When lanthanum-doped tetragonal HfO2 (space group P42/nmc) with La on 6.25% of its cation sites and compensating vacancies on 1.56% of its O sites (on a (001) polar-phase template at -3% epitaxial strain, in its own energetically favored orientation, one Hf30La2O63 quasirandom configuration) is calculated with r2SCAN meta-GGA (remark: not checked against measurements; the tetragonal cell is distorted, and is tetragonal only on average), the mean optical permittivity is 4.73.

We ran ωB97M-V//ωB97X-D3(BJ) on the gas-phase dissociation Hf(NMe2)2(OiPr)⁺ → Hf(NMe2)2 + OiPr⁺ (rearranged) (remark: not checked against measurements) and found that its dissociation energy at 0 K is 5.13 eV.

We ran r2SCAN-D4//PBE0-D3(BJ) on the gas-phase reaction Ir(EtCp)(cod) + HF → IrF(cod) + EtCpH (cod: 1,5-cyclooctadiene) (remark: not checked against measurements) and found that its reaction enthalpy at 298 K is 161.8 kJ/mol.

When one H substituting for O in amorphous In-Ga-Zn oxide (In:Ga:Zn = 1:3:2) (Fermi level at the conduction-band minimum, relative to ½O2 and ½H2) is calculated with r2SCAN meta-GGA (remark: a learned potential made the glass; not checked against measurements; some of its traps are shallow in r2SCAN, and may ionise in a larger cell), the standard deviation over sites of the formation energy (charge -1) is 0.47 eV.

When glide on (0001) with slip vector 1/3[11-20] in hexagonal TaSi2 (P6222, No. 180) (interplanar spacing 2.19 Å at the slip plane) is calculated with PBEsol on r2SCAN geometries (remark: not checked against measurements), the unstable stacking fault energy (relaxed only along the normal) is 2137 mJ/m².

When an H atom (neighbours Ga at 1.54 Å (which has 3 O); nearest O at 2.49 and 2.53 Å) at an O vacancy holding one H (charge +1; as H on metal; the missing O was bonded to 1 In and 2 Ga; nearest metals Ga at 2.1 Å, Ga at 2.4 Å, In at 2.7 Å, Zn at 3.2 Å and Zn at 3.2 Å) in non-crystalline In–Ga–Zn oxide with [In]:[Ga]:[Zn] = 2:1:2 is calculated with HSE06 on r2SCAN geometries (remark: such values missed their lab check, which had only other elements; a learned potential made the glass), the quadrupole coupling C_Q of ²H is 0.089 MHz and the field-gradient asymmetry η is 0.08.

When the wet-etch step in which HF in water breaks the Ge-Si bond of the SiGe cluster model Ge(OH)2F-SiH3 (3 extra explicit H2O, [etchant] = 1 M, associative pathway) is calculated with r2SCAN-D4/SMD//B3LYP-D4 (remark: this method missed its lab check; ωB97M-V's barriers for Ge and SiGe are far above those from measured etch rates), the Gibbs energy barrier at 25 °C (largest rise from the reactants or any minimum reached first) is 164.2 kJ/mol and the log10 of the Eyring rate per bond in s⁻¹ (25 °C, 1 mol/L of etchant) is -16.0.

When Al(CH3CH(CH2)CH3)Cl* → Al(CH3CH(CH2)CH3)* + Cl* on the Al/Sc-terminated Al3Sc(111) surface is calculated with harmonic transition-state theory on rev-vdW-DF2 (remark: this method missed its lab check on barriers), the log10 of the forward rate constant in s⁻¹ (200 °C) is 10.8, the log10 of the forward rate constant in s⁻¹ (300 °C) is 11.2, the log10 of the forward rate constant in s⁻¹ (400 °C) is 11.4 and the log10 of the backward rate constant in s⁻¹ (300 °C, per site at unit coverages) is 11.3.

We ran transition-state theory on HSE06-D3(BJ)//r2SCAN+rVV10 on the etch step (*Si)2(*SiF)Si• + COF2(g) → (*Si)2(*SiF)SiF + COF(g) (the dangling bond taking F from COF2) on Si(100)-(2×1):F with one F on each dimer atom (lateral cell area of 1.18 nm²) (remark: this method missed its lab check on barriers; semilocal DFT tends to lower or remove radicals' barriers) and found that its log10 of the rate of crossing the barrier in s⁻¹ (from the gas at 1 Torr, per free site, 25 °C) is -17.7, its log10 of the rate of crossing the barrier in s⁻¹ (from the gas at 1 Torr, per free site, 250 °C) is -9.0, its log10 of the rate of crossing the barrier in s⁻¹ (from the gas at 1 Torr, per free site, 600 °C) is -4.2, its log10 of the rate constant of crossing the barrier in s⁻¹ (from the adsorbed state, 25 °C) is -12.3, its log10 of the rate constant of crossing the barrier in s⁻¹ (from the adsorbed state, 250 °C) is -1.5 and its log10 of the rate constant of crossing the barrier in s⁻¹ (from the adsorbed state, 600 °C) is 4.3.

We ran r2SCAN+rVV10 on the reaction [C4H10O2Si]H* + MoO2Cl2 → [C4H10O2Si]MoO2Cl* + HCl at a full inhibitor layer of butyltrihydroxysilane (bound by Si(nBu)(OH)3 + H* → SiC4H11O2* + H2O; 2.8 per nm²), less one molecule per cell, on amorphous SiO2 with 4.1 OH/nm² (lateral cell area: 1.45 nm²) (remark: not checked against measurements; an unconfirmed saddle; one patch of a glass that a learned potential made; the slab has a lower form) and found that its transition-state energy (relative to the separated reactants) is -0.33 eV and its activation barrier (from the adsorbed state) is 0.72 eV.

We ran HSE06 hybrid DFT on the point defect As_i in alpha-Si3N4 (Δμ_i = 0 for all elements, relative to the elemental phases) (remark: a lower state may be missing; not checked against measurements) and found that its formation energy with Fermi level at valence band top (charge -1) is 9.07 eV, its formation energy with Fermi level at valence band top (charge -2) is 14.00 eV and its formation energy with Fermi level at valence band top (charge -3) is 19.06 eV.

When gaseous MoCl4(OiPr) (name: tetrachloro(isopropoxo)molybdenum) is calculated with ωB97M-V//ωB97X-D3(BJ) (remark: not checked against measurements; far from the other functionals), the vertical ionization energy is 9.02 eV.

When an O atom (bonded to 3 In and 1 Ga at 1.82 to 2.46 Å) in non-crystalline In–Ga–Zn oxide with [In]:[Ga]:[Zn] = 10:1:1 (defect-free quenched configuration #1) is calculated with r2SCAN with semicore states (remark: such values missed their lab check; a learned potential made the glass), the quadrupole coupling C_Q of ¹⁷O is 3.44 MHz.

When C2H4* → 2 CH2* on Al-terminated RuAl(100) is calculated with r2SCAN+rVV10//rev-vdW-DF2 (remark: not checked against measurements), the reaction energy (each species adsorbed separately) is 0.88 eV.

When Rh(111): CCCC* → 2 C2* is calculated with RPBE//rev-vdW-DF2, the activation barrier from the adsorbed reactant is 1.52 eV.

When the transition state in the aqueous cleavage of the Al-O bond of Al(OH)F(H2O)-OAl(OH)2(H2O) (a cluster model of Al2O3) by acid hydrolysis with H3O⁺ (3 further explicit waters, etchant at 1 mol/L, hydrolysis; at this point: Al-O breaks) is calculated with B3LYP-D4/C-PCM, the Al-O distance (bond to the leaving group) is 2.897 Å and the magnitude of the imaginary frequency is 91 cm-1.

When a pseudomorphic V overlayer on clean TiN(100) is calculated with DFT (PBEsol) (remark: the same calculation in r2SCAN+rVV10 missed its lab check on wetting; the program warned about an electronic state), the binding energy per atom of the first monolayer against free atoms (positive if bound) is 4.81 eV.

We ran RPBE-D3//r2SCAN+rVV10 on CO2 on 4H-SiC(0001) terminated by one OH group per surface Si atom (1.02 intact molecules per nm²) (remark: not checked against measurements; an idealized termination) and found that its adsorption energy (negative if bound) is -0.19 eV.

We ran r2SCAN meta-GGA on wurtzite GaN co-doped with Mg (16.7% of cation sites) and Zr (16.7% of cation sites) ((0001) film, 0% biaxial strain, one Ga32Mg8Zr8N48 SQS) (remark: not checked against measurements) and found that its longitudinal sound speed along c at open circuit is 7.07 km/s.

When V_O–V_O in orthorhombic HfO2 (Pca21, No. 29) (charge +1, spin 1/2, on the O site with 3 Hf at a mean 2.10 Å and the O site with 4 Hf at a mean 2.18 Å, about C1 symmetry, nucleus: O with 4 Hf at 2.12 to 2.29 Å, 2.12 Å from the atom with the most spin) is calculated with HSE06 hybrid DFT (remark: the electron may be partly the host's own), the isotropic ¹⁷O hyperfine coupling a is -10.0 MHz, the axial ¹⁷O hyperfine coupling b (A∥ = a + 2b) is -1.73 MHz, the quadrupole coupling eQVzz/h of ¹⁷O is -1.16 MHz, the field-gradient asymmetry η is 0.83, the net spin on the atom (in its Voronoi cell) is 0.011 electrons and the net s spin on the atom (in its PAW sphere) is 0.001 electrons.

When hydrolytic Si–N scission mediated by aqueous H3PO4 in a Si(NHSiH3)2(NH2)-NH2 cluster representing silicon nitride (3 extra explicit H2O, [etchant] = 1 M, associative pathway) is calculated with r2SCAN-D4/SMD//B3LYP-D4 (remark: this method missed its lab check), the Gibbs energy of the reactant complex relative to the separated reactants (25 °C) is -7.7 kJ/mol, the Gibbs energy of the first transition state relative to the separated reactants (Si-O forms, 25 °C) is 13.4 kJ/mol, the Gibbs energy of the first intermediate relative to the separated reactants (adduct, 25 °C) is -32.9 kJ/mol, the Gibbs energy of the second transition state relative to the separated reactants (2 H transfers, 25 °C) is -25.8 kJ/mol, the Gibbs energy of the second intermediate relative to the separated reactants (adduct, 25 °C) is -55.4 kJ/mol and the Gibbs energy of the third transition state relative to the separated reactants (Si-O forms, 25 °C) is -17.8 kJ/mol.

When the reaction Ti(N(CH3)2)2Cl* → Ti(N(CH3)2)Cl* + N(CH3)2* on Si-terminated C49-TiSi2(021) (axes a < c < b) is calculated with rev-vdW-DF2, the Ti-N distance in the transition state (breaking bond) is 2.88 Å, the magnitude of the transition state's imaginary frequency (rigid slab) is 54 cm-1, the net Bader charge on the adsorbate in the transition state is -0.61 e and the zero-point correction to the forward barrier is -0.03 eV.

We ran r2SCAN+rVV10 on ZrO2 in the polar orthorhombic Pca2_1 structure with Gd replacing 3.12% and Sc replacing 3.12% of the cations, charge-balanced by vacancies on 1.56% of the O sites (fully relaxed (zero stress), one Zr30GdScO63 SQS realization, single ferroelectric domain, Voigt axes 1 ∥ long lattice vector and 3 ∥ P counted from fluorite) (remark: not checked against measurements) and found that its elastic constant C44 is 81 GPa, its elastic constant C55 is 80 GPa and its elastic constant C66 is 113 GPa.

We ran RPBE//rev-vdW-DF2 on MoOI3 adsorbed on Mo(110) (remark: the same calculation in rev-vdW-DF2 missed its lab check on binding energies; some starts fell apart, so it may be short-lived) and found that its harmonic free energy of adsorption at 10 Pa (200 °C) is -3.03 eV, its harmonic free energy of adsorption at 10 Pa (300 °C) is -2.72 eV and its harmonic free energy of adsorption at 10 Pa (400 °C) is -2.41 eV.

We ran ωB97M-V//ωB97X-D3(BJ) on the gas-phase dissociation Sn(OH)(OiPr)⁻ → Sn(OH) + OiPr⁻ (remark: not checked against measurements) and found that its dissociation energy at 0 K is 2.46 eV.

We ran HISS on an N dangling bond (backed by two Si) near the interface of Si3N4 on Si(001) (3.4 Å into the amorphous Si3N4 from interface 1) (remark: one site in one model; one charge is only metastable; the glass itself may hold the carrier; the same calculation in HSE06 missed its lab check) and found that its transition level above valence band of Si (0/-1) is -0.04 eV.

When AlH(CH3)2Br/Al3Ti(110) (Al-terminated) is calculated with rev-vdW-DF2 (remark: this method missed its lab check; some starts fell apart, so it may be short-lived), the formation energy (against Al(s), HBr(g), CH4(g) and H2(g)) is -1.28 eV.

We ran a collision-limit estimate on ωB97M-V//PBE0-D3(BJ) on the gas-phase reaction ZnMe(StBu) → ZnMe + StBu (remark: not checked against measurements) and found that its log10 of an upper bound on the high-pressure rate constant in s⁻¹ (200 °C) is -19.5, its log10 of an upper bound on the high-pressure rate constant in s⁻¹ (300 °C) is -12.9 and its log10 of an upper bound on the high-pressure rate constant in s⁻¹ (400 °C) is -8.3.

We ran DFT (PBEsol) on diffusion of the Al vacancy along the coincidence interface of Al3Sc(111) with Si-terminated 3C-SiC(111) (surface cell ratio 4:13, misorientation 13.9°, ε1 = 4.1% and ε2 = 4.1% in SiC) (remark: the same calculation in r2SCAN missed its lab check; an idealized interface) and found that its migration barrier (along [10-1]) is 1.19 eV, its migration barrier (along [-12-1]) is 1.19 eV, its migration barrier in the easiest direction minus the bulk's is 0.21 eV and its migration barrier in the easiest direction minus the bulk's, plus the segregation energy is -0.41 eV.

When the point defect W_i in hexagonal GaN (total magnetic moment 1 μB for q = +5 and 0 μB for q = +4) is calculated with HSE06 hybrid DFT (remark: an unsure charge correction; such energies were too low in their lab check), the vertical emission energy if radiative (electron capture at charge +5) is 2.20 eV and the vertical photoionization energy (hole release from charge +5) is 1.01 eV.

We ran LAK on r2SCAN geometries on an In atom (bonded to 5 O; 3.62 Å from the defect) at interstitial H (charge -1; as a hydroxyl; nearest metals Zn at 2.4 Å, In at 2.7 Å, In at 2.8 Å, Zn at 2.9 Å and In at 2.9 Å) in low-density a-InGaZnO4 model with ρ = 4.75 g·cm⁻³ (remark: such values missed their lab check, which had only other elements; a learned potential made the glass; metals trap two of the electrons, and in HSE06 such forms are almost never as stable as charge +1; includes a lasting rearrangement of the glass) and found that its quadrupole coupling C_Q of ¹¹⁵In is -140 MHz.

When the gas-phase reaction CH3C(CH2)NC(CH3)NCCH2 → CH3C(CH2)NCCH2 + CH2CNH is calculated with r2SCAN-D4//PBE0-D3(BJ) (remark: the same calculation in ωB97M-V missed its lab check on main-group barriers), the activation enthalpy at 298 K (one step) is 215.5 kJ/mol.